Computed values

| compound | space group | case | method | remark | result |
|---|---|---|---|---|---|
| MgAl$_2$O$_4$ | Fd$\bar{3}$m, no. 227 | mode I cleavage on (111), spinel-type structure, cleavage between layers 0.58 Å apart, outermost species Mg on one fracture surface and Al on the opposite one | DFT (r2SCAN) | - | largest magnetic moment on any atom after rigid separation by 1.9 Å 0.26 Bohr magnetons; largest magnetic moment on any atom after rigid separation by 2.6 Å 0.32 Bohr magnetons; largest magnetic moment on any atom after rigid separation by 3.6 Å 0.37 Bohr magnetons |
| OsSi | Pm$\bar{3}$m, no. 221 | isolated [111] wire in vacuum, 0.56 nm in diameter,, 10 atoms per unit cell, composition Os$_5$Si$_5$ | DFT (r2SCAN) | partly reconstructed from the ideal cut; magnetic here, unlike the bulk, perhaps spuriously; its moments gain little, and may vanish with more k-points | largest atomic moment, m$_{max}$ 0.81 Bohr magnetons; min. on-site moment μ$_{min}$ (negative if antiparallel to μ$_{max}$) -0.09 Bohr magnetons; net magnetic moment per 10-atom cell (sum of atomic moments) 2.00 Bohr magnetons |
| Al3Hf | I4/mmm | free-standing 0.63 nm diameter [001] nanowire, D022 structure, 16 atoms per repeat, as Al12Hf4 | DFT (r2SCAN) | partly reconstructed from the ideal cut; magnetic here, unlike the bulk, perhaps spuriously | largest atomic moment, m$_{max}$ 0.34 Bohr magnetons; min. on-site moment μ$_{min}$ (negative if antiparallel to μ$_{max}$) -0.02 Bohr magnetons; net magnetic moment per 16-atom cell (sum of atomic moments) 1.09 Bohr magnetons |
| Ru | P6$_3$/mmc, no. 194 | (0001) cleavage through a layer of substitutional V on Ru sites, 3.95 V atoms/nm² (1 per 4 primitive surface cells), charge-neutral supercell, cleaved between atomic layers 2.13 Å apart | DFT (r2SCAN) | r2SCAN probably overstates the clean faces' magnetism | largest magnetic moment on any atom after rigid separation by 1.4 Å 0.99 Bohr magnetons; largest magnetic moment on any atom after rigid separation by 2.2 Å 1.14 Bohr magnetons; max. atomic magnetic moment (rigid cleavage, fully separated) 1.19 Bohr magnetons |